Calculated properties

Compound & Symmetry & Case & Functional & Remark & Result \\
\hline
zincblende gallium monophosphide & - & diffusion of gallium-site tin via gallium vacancies, path: the lowest for long-range travel, charge -2 & GGA-PBEsol & a rival form or path lies close; not checked against measurements & activation volume for migration (positive when the barrier increases with pressure) 1.1 Å³; dE_m/dε for in-plane biaxial strain, (001) plane (ε > 0 in tension, min. over orientations) -68 meV/%; dE_m/dε for in-plane biaxial strain, (001) plane (ε > 0 in tension, max. over orientations) 77 meV/%; lower limit over orientations of the slope of hopping barrier versus tensile strain, uniaxial loading along [110] -35 meV/%; (∂E$_m$/∂ε)_max over orientations, uniaxial stress along [110], tension positive 54 meV/% \\
zinc-blende AlAs & F-43m & In migration by the interstitial mechanism, path: the lowest for long-range travel, charge +3 & r²SCAN & a rival form or path lies close; not checked against measurements & activation volume for migration (positive when the barrier increases with pressure) -1.8 Å³; dE_m/dε for in-plane biaxial strain, (001) plane (ε > 0 in tension, min. over orientations) 6 meV/%; dE_m/dε for in-plane biaxial strain, (001) plane (ε > 0 in tension, max. over orientations) 15 meV/%; lower limit over orientations of the slope of hopping barrier versus tensile strain, uniaxial loading along [110] -28 meV/%; (∂E$_m$/∂ε)_max over orientations, uniaxial stress along [110], tension positive 43 meV/% \\
zinc-blende InP & F-43m & La migration by the interstitial mechanism, path: the lowest for long-range travel, charge +3 & HSE & a rival form or path lies close; the same calculation in r2SCAN missed its lab check & activation volume for migration (positive when the barrier increases with pressure) -5.8 Å³; dE_m/dε for in-plane biaxial strain, (001) plane (ε > 0 in tension, min. over orientations) -4 meV/%; dE_m/dε for in-plane biaxial strain, (001) plane (ε > 0 in tension, max. over orientations) 36 meV/%; lower limit over orientations of the slope of hopping barrier versus tensile strain, uniaxial loading along [110] -16 meV/%; (∂E$_m$/∂ε)_max over orientations, uniaxial stress along [110], tension positive 29 meV/% \\
wolfram & Im$\bar{3}$m & diffusion of tungsten-site niobium via tungsten vacancies, path: the lowest for long-range travel & GGA-PBEsol & this method missed its lab check & activation volume for migration (positive when the barrier increases with pressure) 0.6 Å³; dE_m/dε for in-plane biaxial strain, (110) plane (ε > 0 in tension, min. over orientations) -72 meV/%; dE_m/dε for in-plane biaxial strain, (110) plane (ε > 0 in tension, max. over orientations) 47 meV/%; lower limit over orientations of the slope of hopping barrier versus tensile strain, uniaxial loading along [100] -7 meV/%; (∂E$_m$/∂ε)_max over orientations, uniaxial stress along [100], tension positive -3 meV/% \\
HfSiO4 & I41/amd & Ti migration by the interstitial mechanism, path: the lowest for long-range travel along one line, charge +4 & GGA-PBEsol & depends on the cell's size; a rival form or path lies close; not checked against measurements & activation volume for migration (positive when the barrier increases with pressure) 0.5 Å³; dE_m/dε for in-plane biaxial strain, (001) plane (ε > 0 in tension) -66 meV/%; lower limit over orientations of the slope of hopping barrier versus tensile strain, uniaxial loading along [100] -97 meV/%; (∂E$_m$/∂ε)_max over orientations, uniaxial stress along [100], tension positive 34 meV/% \\
cubic zirconium(III) nitride & - & diffusion of zirconium-site germanium via zirconium vacancies, path: the lowest for long-range travel & r²SCAN & a rival form or path lies close; not checked against measurements & activation volume for migration (positive when the barrier increases with pressure) 7.0 Å³; dE_m/dε for in-plane biaxial strain, (001) plane (ε > 0 in tension, min. over orientations) -215 meV/%; dE_m/dε for in-plane biaxial strain, (001) plane (ε > 0 in tension, max. over orientations) -163 meV/%; lower limit over orientations of the slope of hopping barrier versus tensile strain, uniaxial loading along [100] -89 meV/%; (∂E$_m$/∂ε)_max over orientations, uniaxial stress along [100], tension positive -46 meV/% \\
diamond-cubic germanium & - & oxygen interstitial migration, path: the lowest for long-range travel, charge 0 & r²SCAN & this method missed its lab check & activation volume for migration (positive when the barrier increases with pressure) -1.7 Å³; dE_m/dε for in-plane biaxial strain, (001) plane (ε > 0 in tension, min. over orientations) -32 meV/%; dE_m/dε for in-plane biaxial strain, (001) plane (ε > 0 in tension, max. over orientations) 95 meV/%; lower limit over orientations of the slope of hopping barrier versus tensile strain, uniaxial loading along [110] -48 meV/%; (∂E$_m$/∂ε)_max over orientations, uniaxial stress along [110], tension positive 87 meV/% \\
hexagonal lanthanum sesquioxide & - & boron interstitial migration, path: the lowest for long-range travel within one plane, charge -1 & r²SCAN & a change of spin could lower the barrier; a rival form or path lies close; not checked against measurements & activation volume for migration (positive when the barrier increases with pressure) -13.3 Å³ \\
zincblende zinc monosulfide & - & diffusion of zinc-site magnesium via zinc vacancies, path: the lowest for long-range travel, charge -2 & r²SCAN & a rival form or path lies close; not checked against measurements & activation volume for migration (positive when the barrier increases with pressure) -3.0 Å³; dE_m/dε for in-plane biaxial strain, (001) plane (ε > 0 in tension, min. over orientations) -30 meV/%; dE_m/dε for in-plane biaxial strain, (001) plane (ε > 0 in tension, max. over orientations) 95 meV/%; lower limit over orientations of the slope of hopping barrier versus tensile strain, uniaxial loading along [110] -16 meV/%; (∂E$_m$/∂ε)_max over orientations, uniaxial stress along [110], tension positive 68 meV/% \\
fluorite calcium difluoride & - & diffusion of calcium-site gallium via calcium vacancies, path: the lowest for long-range travel, charge -1 & r²SCAN & a rival form or path lies close; not checked against measurements & activation volume for migration (positive when the barrier increases with pressure) 8.0 Å³; dE_m/dε for in-plane biaxial strain, (001) plane (ε > 0 in tension, min. over orientations) -121 meV/%; dE_m/dε for in-plane biaxial strain, (001) plane (ε > 0 in tension, max. over orientations) 41 meV/%; lower limit over orientations of the slope of hopping barrier versus tensile strain, uniaxial loading along [110] -91 meV/%; (∂E$_m$/∂ε)_max over orientations, uniaxial stress along [110], tension positive 112 meV/% \\
corundum (aluminum(III) oxide) & - & diffusion of oxygen-site sulfur via oxygen vacancies, path: the lowest for long-range travel within one plane, charge 0 & DD-r²SCAN & a rival form or path lies close; not checked against measurements & activation volume for migration (positive when the barrier increases with pressure) 4.6 Å³; dE_m/dε for in-plane biaxial strain, (001) plane (ε > 0 in tension) -147 meV/%; lower limit over orientations of the slope of hopping barrier versus tensile strain, uniaxial loading along [100] -84 meV/%; (∂E$_m$/∂ε)_max over orientations, uniaxial stress along [100], tension positive -33 meV/% \\
theta-tantalum(III) nitride & - & diffusion of tantalum-site zirconium via tantalum vacancies, path: the lowest for long-range travel & RPBE & a rival form or path lies close; not checked against measurements & activation volume for migration (positive when the barrier increases with pressure) 3.4 Å³; dE_m/dε for in-plane biaxial strain, (001) plane (ε > 0 in tension) -198 meV/%; lower limit over orientations of the slope of hopping barrier versus tensile strain, uniaxial loading along [100] -128 meV/%; (∂E$_m$/∂ε)_max over orientations, uniaxial stress along [100], tension positive 35 meV/% \\